Simulation summary

r²SCAN on r²SCAN+rVV10 geometries predicts that a substrate-free SnO2 film (tetragonal rutile, P42/mnm) with (100) orientation and 6 layers of cations (2×1 cell, with 3 HF taken up on each face per 30 Å² cell) (remark: not checked against measurements; some molecules are loosely bound and turn easily; sensitive to the arrangement of H) has an absolute vacuum-level difference between the two surfaces of 0.00 eV. HSE06 on r²SCAN+rVV10 geometries gives a freestanding (110)-oriented tetragonal HfO2 (P42/nmc) thin film with a thickness of 8 cation layers (indexed on a 3.6 × 3.6 × 5.2 Å cell, bare) (remark: not checked against measurements; it may have no barrier to the lower form; only metastable) an absolute vacuum-level difference between the two surfaces of 0.08 eV.